crystal	system	functional	remark	impurity segregation energy with respect to a substitutional lattice site in bulk TiN (negative if bound) [eV]
O substituting for N at the Σ13 (510)[001] symmetric tilt grain boundary in rock-salt TiN	N-site substitution at the loosest site, GB area per solute 0.91 nm²	r²SCAN	not checked against measurements	-0.28